DFT (r2SCAN) predicts that a (010) film of Cs2Se (about 10 Å thick, with Rb for the outermost Cs) has a CBM depth below vacuum of 0.90 eV.
DFT-PBEsol predicts that the (100) surface of CsCu5Se3 [Pmma] (5.0 Å film) has a CBM depth below vacuum of 3.69 eV.
r²SCAN+D3(BJ) gives a two-dimensional structure of Nb2Mo2O11 [R-3m] (2-layer slab) a CBM depth below vacuum of 6.37 eV.
DFT-PBEsol predicts that a (010)-oriented surface of BaCuSbSe3 [P2_1/m] (6.2 Å slab) has a CBM depth below vacuum of 3.39 eV.